Calculated properties

r2SCAN run on Hf3Zr2WSi6C12 [P31m] finished: computed band gap = 0.0 eV
PBEsol run on Pb3Sn2SeTe4(100) surface [I4/mmm], 8.9-Å-thick slab finished: surface energy = 0.3 J/m²
r2SCAN run on Pd5Au2Ag [Pbam] finished: density of states within about 0.4 eV of the Fermi level = 1.003 states/eV per atom
HSE06 run on Cu2In2SeS3 [C2] finished: mean electron effective mass = 0.13 electron masses
r2SCAN run on PtPd2Ni4(11-20) surface [R3m], 6.6-Å-thick slab finished: net magnetic moment = 0.7 μB per atom
r2SCAN run on Cs2HfBrI5 [I4mm], neutral I-on-Hf antisite defect (I_{Hf}), supercell size: 36 atoms, reference: pure elements finished: formation energy = 7.2 eV
r2SCAN-L run on Hf6TiC7 [R-3m], neutral C vacancy (V_{C}) (site 1 of 4), supercell size: 42 atoms, reference: pure elements (remark: doubtful: it includes the strain energy of another functional's geometry) finished: formation energy = 1.1 eV
PBEsol run on Pd3Mg [Fmmm] finished: density of states within about 0.4 eV of the Fermi level = 0.811 states/eV per atom, shear modulus (Hill average) = 52.05 GPa, Young's modulus (Hill average) = 140.1 GPa, Poisson's ratio (Hill average) = 0.346, longitudinal speed of sound in a polycrystal = 4.814 km/s, transverse speed of sound in a polycrystal = 2.336 km/s
HSE06 run on FeCo2B(010) surface [Pnma], 16.3-Å-thick slab (remark: doubtful) finished: work function = 3.9 eV
Stillinger-Weber (force field) run on Cd4HgS3Se2 [R3m] finished: shear modulus (Hill average) = 33.48 GPa, Young's modulus (Hill average) = 84.52 GPa, elastic constant C11 = 107.0 GPa, elastic constant C12 = 37.00 GPa, elastic constant C13 = 33.71 GPa, elastic constant C33 = 110.5 GPa
HSE06 run on trirutile ZnTa2O6, substitutional Ge impurity at the O site (Ge_{O}) (site 1 of 2), 1 of 24 replaced finished: computed widest gap near the Fermi level = 1.933 eV, computed gap between filled and empty levels = 1.368 eV [expt.: undoped ZnTa2O6 (Pbcn): band gap 4.36 eV]
TASK run on BiSBr [P21/m] finished: hole mass (harmonic mean over directions) = 1.745 m_e
r2SCAN+rVV10 run on PbCdI4 [C2/m], substitutional In impurity at the Cd site (In_{Cd}), 1 of 6 replaced (remark: doubtful) finished: net spin moment of the cell = 0.500 μB, largest spin moment on one atom = 0.176 μB
GAM run on ordered Ga0.25Al0.75Sb [Amm2], substitutional Se impurity at the Sb site (Se_{Sb}) (next to 4 Al), 1 of 16 replaced (remark: doubtful: it includes the strain energy of another functional's geometry) finished: substitution energy = 0.3 eV
HSE06 run on Ga3AlNAs3 [Pmm2], neutral As vacancy (V_{As}) (site 2 of 3), supercell size: 32 atoms, reference: pure elements (remark: doubtful: it includes the strain energy of another functional's geometry) finished: formation energy = 2.7 eV
HSE06 run on Sc10FeRu [P-1] finished: density of states within about 0.4 eV of the Fermi level = 0.762 states/eV per atom, highest zone-centre vibration of the computed cell = 277.1 cm⁻¹